Task: estimate the r2SCAN result for TlRbGeCl5Br (Imm2).
Answer: theoretical band gap E_g 2.0 eV